Calculations on a neutral vacant sulfur site in VNb4S8 [#194] (site 4f at 1/3 2/3 0.12, S-rich) with r2SCAN yield a defect formation energy without geometry optimisation of 3.53 eV and a change in net magnetisation of -0.7 μ_B.